{"compound": "c-Si", "system": "germanium at a substitutional site neighboring a nitrogen interstitial defect, charge 0, spin 1/2, about Cs symmetry, nucleus: Si with 1 N at 1.76 Å, 2 Si at 2.33 Å and 1 Ge at 2.49 Å, 3.0 Å from the atom with the most spin", "method": "HSE06", "atomic spin population (Voronoi partitioning) [electrons]": 0.015, "PAW-sphere s spin population of the atom [electrons]": 0.006, "integrated p spin density inside the atomic PAW sphere [electrons]": 0.004, "d-orbital spin population in the atom's PAW sphere [electrons]": 0.001}